First-principles data

1. titanium ditelluride (P63/mmc), in the unit cell of MoTe2: r2SCAN+rVV10 total density of states (TDOS) at EF 0.461 states/eV per atom
2. SrHfBi2Sb4 (P4/mmm), at 4 GPa: LDA (VWN) (remark: doubtful: the k-mesh, or the interpolation on it, may be too coarse) total density of states (TDOS) at EF 0.736 states/eV per atom
3. fcc copper: r2SCAN total density of states (TDOS) at EF 0.277 states/eV per atom, mean Fermi velocity ⟨vF⟩ 11.81 10⁵ m/s
4. PtSeTe (P3m1): PBE+D3(BJ) total density of states (TDOS) at EF 0.356 states/eV per atom
5. FeNi3B4 (Pm), +3.6% [010]/[001] shear strain: PBEsol total density of states (TDOS) at EF 0.431 states/eV per atom, DOS spin polarization near EF -8.16 %, maximum site-projected spin moment 0.562 μ_B, E(ε) − E(0) 5.034 meV per atom, shear component of the stress tensor 5.735 GPa
6. YCd4PO4 (P4/mmm), biaxial ε∥ = +2.4%, (001) plane: PBE (remark: doubtful: the k-mesh, or the interpolation on it, may be too coarse) total density of states (TDOS) at EF 0.012 states/eV per atom
7. bcc Fe (Im-3m), +0.75% uniaxial strain along [110]: SCAN total density of states (TDOS) at EF 0.923 states/eV per atom, mean Fermi velocity ⟨vF⟩ 3.944 10⁵ m/s, DOS spin polarization near EF -52.77 %, maximum site-projected spin moment 2.536 μ_B [experimental value: unstrained Fe (Im-3m): ordered moment = 2.18 μB (for Fe, net of 3d and 4s parts, neutron diffraction)]
8. molybdenum (Im-3m): r2SCAN total density of states (TDOS) at EF 0.555 states/eV per atom, mean Fermi velocity ⟨vF⟩ 8.328 10⁵ m/s
9. RhSn (P63/mmc): WC total density of states (TDOS) at EF 0.363 states/eV per atom, mean Fermi velocity ⟨vF⟩ 7.911 10⁵ m/s
10. ordered Cs0.2Na0.8 (Immm): LDA (remark: doubtful) total density of states (TDOS) at EF 0.575 states/eV per atom
11. SbBPAs (R3m): BLYP total density of states (TDOS) at EF 0.186 states/eV per atom, mean Fermi velocity ⟨vF⟩ 6.102 10⁵ m/s
12. ordered Si0.5Sn0.5 (Fm-3m): PBE total density of states (TDOS) at EF 0.547 states/eV per atom, mean Fermi velocity ⟨vF⟩ 12.71 10⁵ m/s, ΔE relative to Cm 6.57 meV per atom
13. SnTiS2Se2 (P3m1): PBE+D3(BJ) total density of states (TDOS) at EF 0.561 states/eV per atom
14. RhPb (P63/mmc): PBE total density of states (TDOS) at EF 0.383 states/eV per atom, mean Fermi velocity ⟨vF⟩ 7.235 10⁵ m/s
15. Ge2InGaTe5 (P3m1), at 1 GPa: r2SCAN total density of states (TDOS) at EF 0.320 states/eV per atom
16. FeNbSe4 (Cm), biaxial ε∥ = +1%, (100) plane: LDA total density of states (TDOS) at EF 0.361 states/eV per atom